Computed values

ion-pair production in the gas phase (e + ZnF(OH) → ZnF⁺ + OH⁻ + e) by r²SCAN-D4//ωB97X-D3(BJ) (remark: not checked against measurements) -> Eth (thermochemical, 0 K) 12.06 eV
addition reaction MoO2F2 + HCHO → Mo(HCOO)(OH)F2 in the gas phase by ωB97M-V//ωB97X-D3(BJ) -> Eckart tunnelling factor κ for the highest singlet-path TS at 100 °C 19, Eckart tunnelling factor κ for the highest singlet-path TS at 200 °C 4.1, Eckart tunnelling factor κ for the highest singlet-path TS at 300 °C 2.4, Eckart tunnelling factor κ for the highest singlet-path TS at 400 °C 1.8
amorphous In-Ga-Zn oxide (In:Ga:Zn = 1:1:4), O atom (bonded to 1 Ga and 2 Zn; 3.63 Å from the defect) at an O vacancy (charge +2; the missing O was bonded to 1 In and 3 Zn; nearest metals In at 2.0 Å, Zn at 2.4 Å, Zn at 2.4 Å, Zn at 2.5 Å and Zn at 3.1 Å) by r2SCAN (remark: such values missed their lab check; a learned potential made the glass) -> ¹⁷O quadrupolar coupling constant C_Q 4.74 MHz, asymmetry parameter η of the electric field gradient tensor 0.65
amorphous SiO2 with 4.1×10¹⁴ OH/cm², reaction [C4H12NSi]* + Ru(dmbd)(CO)3 → [C4H12NSi]Ru(dmbd)(CO)2* + CO (Ru(dmbd)(CO)3 = tricarbonyl(2,3-dimethylbutadiene)ruthenium) at a full inhibitor layer of bis(dimethylamino)dimethylsilane (bound by SiMe2(NMe2)2 + H* → SiC4H12N* + C2H7N; 2.1 per nm²), simulation cell cross-section 1.45 nm² by optB88-vdW//r²SCAN+rVV10 (remark: not checked against measurements; one patch of a glass that a learned potential made; the slab has a lower form) -> reaction energy to the adsorbed products, relative to the separated reactants 0.27 eV, E(separated products) − E(separated reactants) 0.52 eV
amorphous ternary oxide containing gallium and zinc in a mole ratio of 2 to 1, Ga atom (neighbours O at 1.90, 1.90, 1.90 and 1.99 Å; nearest metal Zn at 2.85 Å; 1.7 Å from the defect) with the most spin in its sphere at an O vacancy (charge +1; the missing O was bonded to 2 Ga and 1 Zn; nearest metals Zn at 1.6 Å, Ga at 1.7 Å, Ga at 3.1 Å, Ga at 3.3 Å and Ga at 3.3 Å) by HSE06 on r²SCAN geometries (remark: not checked against measurements; a learned potential made the glass; this method's Ga and In couplings were 30 to 70% too small in two measured radicals; the isotropic part lacks core polarization; this form is never the stable one in HSE06) -> isotropic component of the ⁶⁹Ga hyperfine coupling tensor 1387 MHz, smallest-magnitude principal component of the ⁶⁹Ga HFC tensor 1333 MHz, principal ⁶⁹Ga hyperfine coupling constant of intermediate magnitude 1335 MHz, ⁶⁹Ga hyperfine principal value (largest in magnitude) 1493 MHz
anatase TiO2, titanium-site vacancy (VTi), charge -3, spin 1/2, about C2v symmetry, nucleus: Ti with 6 O at 1.80 to 2.16 Å, 1.98 Å from the atom with the most spin, mean of 2 alike by HSE06 (remark: this charge is never the stable one) -> atomic p spin population ρp (PAW sphere) -0.003 electrons, d contribution to the site's PAW-sphere spin magnetisation -0.026 electrons
gas-phase dissociative ionization e⁻ + Mg(tBu)Cl → MgCl⁺ + tBu + 2 e⁻ by CCSD(T)//ωB97X-D3(BJ) (remark: not checked against measurements) -> Eth (thermochemical, 0 K) 9.84 eV
a Si dangling bond (backed by two Si and one O) near the interface of HfO2 on Si(001), 0.6 Å into the Si from interface 2, the lower (001) face of Si against HfO2, total charge 0, reaction: Si• + H2 → Si-H + H by HISS (remark: one path at one site in one model; the released atom ends up bonded, not free; the same calculation in HSE06 missed its lab check) -> Ea (forward) 0.74 eV, energy of the transition state relative to the final state 0.69 eV, reaction energy 0.05 eV
Al(C2H5)Cl2/Al3Sc(111) with mixed Al/Sc termination by r²SCAN+rVV10//rev-vdW-DF2 (remark: the same calculation in rev-vdW-DF2 missed its lab check on binding energies) -> harmonic-oscillator adsorption free energy at 10 Pa, 200 °C -0.54 eV, harmonic-oscillator adsorption free energy at 10 Pa, 300 °C -0.28 eV, harmonic-oscillator adsorption free energy at 10 Pa, 400 °C -0.02 eV
interstitial H in amorphous In-Ga-Zn oxide (In:Ga:Zn = 4:1:1), 174-atom sample no. 4, Fermi level at the conduction band minimum, against ½H2 by HSE06 (relaxed in HSE06) (remark: a learned potential made the glass; not checked against measurements; includes a lasting rearrangement of the glass) -> most-stable-site formation energy (charge -1, OH plus two adjacent trapped electrons) 0.14 eV
SrTiO3–CaHfO3 perovskite superlattice with (111) orientation, 3 and 1 cation planes in turn, stress-free, space group R3, pseudocubic axes a ≤ b ≤ c, single domain at 0 K and fixed strain by PBEsol (remark: the same calculation in r2SCAN+rVV10 missed its lab check; the cell is polar, so this may be a frozen ferroelectric's response; omits the quantum motion that keeps real SrTiO3 non-polar) -> effective dielectric permittivity across the layers for a field swing of ±1 MV/cm 65.7, polarization induced by 1 MV/cm (normal to the layers, in the stiffer sense) 4.95 μC/cm², energy density stored at 1 MV/cm (normal to the layers, in the stiffer sense) 2.38 J/cm³, polarization induced by 1 MV/cm (normal to the layers, in the softer sense) 6.51 μC/cm², energy density stored at 1 MV/cm (normal to the layers, in the softer sense) 3.44 J/cm³
anatase polymorph of TiO2 doped substitutionally with 2 Y (for Ti) and interstitially with 2 Li per 8 formula units, relaxed to zero stress, lowest-energy configuration sampled by HSE06 on r²SCAN+rVV10 geometries (remark: the same calculation in r2SCAN+rVV10 missed its lab check; the anatase cell is partly reconstructed; these methods wrongly put other TiO2 phases below rutile) -> energy relative to rutile -86.0 meV per formula unit
monoclinic HfO2, interstitial boron atom (B_i), charge +3, C1 symmetry, local vibrational mode: the 2nd highest of 3 by PBEsol at r²SCAN's lattice (remark: its lab check passed, but had no case like this; the structure may be metastable in r2SCAN) -> harmonic wavenumber ν̃ 983 cm⁻¹
(11-20)-plane 180° domain wall of wz-Al0.750Mg0.125Ti0.125N, armchair inversion domain boundary, single random configuration of 240 sites by HSE06 on r²SCAN+rVV10 geometries (remark: not checked against measurements) -> EDW 247 mJ/m², average Peierls-type barrier for one-step motion of a flat domain wall 212 mJ/m²
N2H4 adsorbate on an ε-TaN(10-11) slab with N termination by rev-vdW-DF2 (remark: this method missed its lab check) -> adsorption energy E_ads (negative = bound) -2.03 eV, ΔEf [NH3(g)/H2(g) reference] -0.14 eV
thermal ALD of NiSi2 on Si-terminated NiSi2(111) from Ni(dmap)2, then SiCl4, then H2, doses: 10 Pa for 2 s then 100 Pa for 10 s then 100 Pa for 10 s, with 5 s purges, dmap: 1-dimethylamino-2-propoxide by a mean-field microkinetic model on optB88-vdW//rev-vdW-DF2 (worse than guessing on published processes) (remark: this model missed its lab check; growth from the precursor alone may be false; the model has no sink for the precursor's carbon, so any that stays limits growth; some by-products' volatility is assumed; saturation is unsure, as dense layers rebuild the surface; no growth of NiSi2, with solid SiO2 favoured; that may be false, as this functional puts deposition too far uphill) -> net number of Ni atoms deposited per unit area per cycle at 100 °C 0.00 atoms/nm², net number of Si atoms deposited per unit area per cycle at 100 °C 0.00 atoms/nm², net number of Ni atoms deposited per unit area per cycle at 400 °C 0.00 atoms/nm², net number of Si atoms deposited per unit area per cycle at 400 °C 0.00 atoms/nm²
low-density non-crystalline InGaZnO4 (mass density 5.24 g/cm³), In atom (bonded to 6 O; 2.57 Å from the defect) at interstitial H (charge -1; as a hydroxyl; nearest metals In at 2.6 Å, In at 2.6 Å, Ga at 2.7 Å, Ga at 2.8 Å and In at 2.8 Å) by r2SCAN (remark: not checked against measurements; a learned potential made the glass; metals trap two of the electrons, and in HSE06 such forms are almost never as stable as charge +1; without the cell's charged background, about 0.2 eV higher per unit of positive charge; with the core hole its sign may differ) -> In 1s binding energy shift in the initial-state approximation, relative to the In mean in the pristine film 0.08 eV, initial-state In 1s core-level binding energy shift relative to the same atom in the defect-free structure -0.01 eV
reaction MoCp(NH)* + H* → Mo(NH)* + CpH* on Mo/N-terminated β-Mo2N(001) by harmonic transition-state theory on r²SCAN+rVV10//rev-vdW-DF2 (remark: the same calculation in rev-vdW-DF2 missed its lab check on barriers; the program warned about an electronic state; the saddle is only one stage's, and another may be higher; the barrier may be too low, as DFT didn't follow the whole path; DFT didn't follow the whole path; the saddle is mainly another motion than the bond's breaking) -> 300 °C reverse rate constant per site at unit coverages, log10(k/s⁻¹) 2.3
Si-I, substitutional vanadium atom, q = -1, 2 unpaired spins by PBEsol (remark: from a small supercell, whose images affect the defect strongly) -> V–Si distance to the 4 nearest Si neighbors 2.40 Å, V–Si bond-stretching stiffness for each of the 4 Si atoms closest to V 8.2 eV/Å²
gas-phase ligand exchange between CuCl and AlH(CH3)2 to form CuH and Al(CH3)2Cl by ωB97X-D3(BJ) -> Cu–Cl bond distance (reacting bond, first reactant) 2.08 Å, Mayer bond order of the reacting Cu-Cl bond in the first reactant 0.94, Hirshfeld charge of Cu in the first reactant 0.42 e, bond distance d(Al–H) (reactant 2, reacting bond) 1.59 Å, second-reactant Mayer bond order for the Al–H bond that undergoes reaction 0.94, Hirshfeld charge on Al in the second reactant 0.55 e
added Be atom in a-InGaZnO4, +2 charge state, Fermi level at the middle of the gap, averaged over supercells using the most stable site in each by r2SCAN (remark: not checked against measurements; a learned potential made the glass) -> insertion energy relative to bulk Be -5.11 eV, insertion energy relative to an isolated Be atom -8.90 eV
polar orthorhombic (Pca21) HfO2 with Gd on 6.25% of the cation sites and compensating vacancies on 1.56% of the O sites, (001) film at -3% biaxial strain, one quasi-random Hf30Gd2O63 cell by r²SCAN+rVV10 -> crystal density 10.747 g/cm³, effective polar phonon frequency 325 cm⁻¹
AlV2C in P6_3/mmc, hexagonal, aluminum-site ruthenium (Ru_Al) by optB86b-vdW on r²SCAN geometries (remark: not checked against measurements) -> defect formation energy of dissolved Ru, chemical potentials fixed by bulk Ru and bulk Al 0.66 eV
Ir in Fm-3m, cubic, substitutional iron atom (FeIr) by optB86b-vdW on r²SCAN geometries (remark: not checked against measurements) -> E_sol(Fe) vs. bulk Fe -0.33 eV
ion-pair process e⁻ + FeI2(CO)2 → [FeI2(CO)]⁻ + [CO]⁺ + e⁻ (gas phase) by ωB97M-V//ωB97X-D3(BJ) (remark: not checked against measurements; a ground state's spin is unsure) -> Eth (thermochemical, 0 K) 12.02 eV
the aqueous cleavage of the Si-O bond of Si(OH)3-OTi(OH)3 (a cluster model of a silicate of Ti) by water, 3 further explicit waters, in pure water, associative path by ωB97M-V/SMD//B3LYP-D4 (remark: this method missed its lab check; the change with temperature is unreliable; the metal has fewer neighbors than in many solids, so may react far more easily than its film; the metal may hold too few waters; forms with a further bridge, which can be much lower, were left out) -> effective activation Gibbs energy at 80 °C (maximum rise above the lowest preceding minimum, reactants included) 78.9 kJ mol⁻¹, log10(k_Eyring/s⁻¹) per bond at 80 °C in pure water 1.2, effective activation Gibbs energy at 160 °C (maximum rise above the lowest preceding minimum, reactants included) 95.4 kJ mol⁻¹, log10(k_Eyring/s⁻¹) per bond at 160 °C in pure water 1.5
reaction Ru(EtCp)(dmpd)* + H* → Ru(dmpd)* + EtCpH* on Ru(0001), EtCpH: 1-ethylcyclopentadiene, dmpd: 2,4-dimethylpentadienyl by optB88-vdW//rev-vdW-DF2 (remark: the same calculation in rev-vdW-DF2 missed its lab check; an adsorbed state has a lower form, perhaps behind a barrier; the path may rise further; only an estimate, as no saddle converged) -> activation barrier from reactants adsorbed at infinite separation 1.04 eV
pair of neutral Tl and Bi atoms in vacuum, sign convention: + for a positive Bi end, state: lowest found by scalar-relativistic r²SCAN -> dipole moment at a separation of 0.45 Å 0.53 D, dipole moment at a separation of 0.5 Å 1.14 D, dipole moment at a separation of 0.6 Å 0.93 D, dipole moment at a separation of 0.7 Å 0.86 D, dipole moment at a separation of 0.8 Å 0.25 D, dipole moment at a separation of 0.9 Å -2.01 D
amorphous multicomponent oxide with In, Ga and Zn cations in a mole ratio of 1:3:2, O atom (neighbours Ga at 1.83 Å (which has 3 O), In at 2.07 Å (5 O), In at 2.28 Å (6 O); 3.05 Å from the defect) at an O vacancy (charge +1; the missing O was bonded to 1 In and 2 Ga; nearest metals Ga at 1.8 Å, Ga at 1.8 Å, In at 2.5 Å, Ga at 3.0 Å and Zn at 3.2 Å) by LAK on r²SCAN geometries (remark: a learned potential made the glass; this form is never the stable one in HSE06) -> local s spin magnetization inside the PAW sphere 0.004 electrons, p-electron spin moment of the atom within its PAW sphere 0.076 electrons
alpha-Al2O3 in R-3c, rhombohedral, oxygen-site phosphorus (PO), q = +5, P relaxed into a vacancy–P_i-like complex, phonon–electron scattering omitted, n_def = 1 × 10^20 cm^-3, directional avg. by r²SCAN + T-matrix and Boltzmann transport (remark: this method missed its lab check on dopants that give free carriers; the defect's scattering is probably a little low) -> lattice thermal conductivity suppression (1 − κL/κL,0) at room temperature 40 %, excess thermal resistivity at room temperature 17 m K/kW
a free-standing (111) film of 3 cation layers cut from polar orthorhombic (Pca21) ZrO2, polar axis c, with 1 × (F⁻ added on the positive face and O replaced by F on the negative face) per 46 Å² cell by one-shot HSE06 on r²SCAN+rVV10 orbitals and geometries (remark: not checked against measurements) -> surface energy σ (mean of both faces, relative to the crystal and free HF and H2O at 0 K) 0.73 J/m2, E_rel w.r.t. bulk monoclinic P21/c, HF(g) and H2O(g) at 0 K 409.4 meV per cation, energy of the uncleaved crystal above the bulk monoclinic phase (space group P21/c) 62.4 meV per cation, reaction energy ΔEr of the bare film with HF, releasing H2O, per pair of charges placed on the faces (negative if exothermic) -2.648 eV, IE shift vs. bare film (from bulk Ev, avg. of both faces) 0.12 eV
initially unpassivated InP(110) with chlorine adsorbed to an areal density of 5.4 atoms/nm², removal of one surface atom as InCl3(g), 1.47 nm^2 surface supercell by rev-vdW-DF2//r²SCAN+rVV10 (remark: not checked against measurements; a rebuilt layer, which a real surface needn't reach; an upper bound) -> energy required for removal at the least strongly held site found, any ligands being taken from the surface 2.72 eV